Calculated properties

- Li3ReH8 (space group I-42m): r2SCAN meta-GGA average Bader volume of Li 3.7 Å³, average Bader volume of Re 15.8 Å³, average Bader volume of H 8.1 Å³
- C8H11Cl2O2PPd (space group P-1): r2SCAN+rVV10 me* at 4° from b 8.1 m_e
- CdPdRh2O6 (space group Cmmm): r2SCAN meta-GGA electronic density of states at the Fermi level N(EF) 0.44 per eV per atom
- LaRu2GeP (space group I4mm): r2SCAN meta-GGA product of resistivity and electron mean free path along the least favourable axis 24.3 ×10⁻¹⁶ Ω m²